First-principles data

HSE06 run on YIrBi (space group P31m), Sc substituting for Y, 1 in 9 (remark: doubtful: it includes the strain energy of another functional's geometry) finished: substitution energy = 0.24 eV
SevenNet-l3i5 (machine-learned potential) run on Be12Au (space group I4/mmm), Cu substituting for Au, 1 in 4 finished: substitution energy = -0.07 eV